First-principles data

Task: estimate the SG4 result for Zr4Pt2Pd2Al3Ga (Imm2, orthorhombic).
Answer: N(E) within ~0.4 eV of E_F 0.636 states/eV per atom